formula, case, theory, remark, result
amorphous Ga2O3, "O atom (bonded to 3 Ga at 1.82 to 1.96 Å), defect-free, melt-quenched sample 6", r2SCAN meta-GGA, such values missed their lab check; a learned potential made the glass, NQCC C_Q for ¹⁷O 4.59 MHz; η (EFG) 0.51
amorphous In-Ga-O with In:Ga = 1:5, "O atom (bonded to 1 In and 2 Ga; 2.68 Å from the defect) at interstitial H (charge -1; as H on metal; nearest metals Ga at 1.5 Å, In at 2.3 Å, Ga at 2.3 Å, Ga at 3.5 Å and Ga at 3.5 Å)", HSE06 on r2SCAN geometries, such values missed their lab check; a learned potential made the glass; usually not the lowest form at this charge; includes a lasting rearrangement of the glass, NQCC C_Q for ¹⁷O 4.75 MHz
amorphous In-Ga-O with In:Ga = 1:1, "O atom (bonded to 2 In and 1 Ga; to 3 In and 1 Ga without the defect; 2.94 Å from the defect) at interstitial H (charge -1; as a hydroxyl; nearest metals Ga at 2.3 Å, Ga at 2.6 Å, In at 2.6 Å, Ga at 2.7 Å and In at 2.7 Å)", r2SCAN meta-GGA, "such values missed their lab check; a learned potential made the glass; metals trap two of the electrons, and in HSE06 such forms are almost never as stable as charge +1; includes a lasting rearrangement of the glass", NQCC C_Q for ¹⁷O 3.92 MHz; η (EFG) 0.79
amorphous In-Ga-Zn-O (In:Ga:Zn = 2:1:3), "O atom (bonded to 1 In, 1 Ga and 2 Zn; 3.59 Å from the defect) at interstitial H (charge -1; as H on metal; nearest metals In at 1.8 Å, Ga at 1.9 Å, Zn at 2.5 Å, Zn at 3.2 Å and In at 3.3 Å)", LAK on r2SCAN geometries, such values missed their lab check; a learned potential made the glass; usually not the lowest form at this charge; includes a lasting rearrangement of the glass, NQCC C_Q for ¹⁷O 3.20 MHz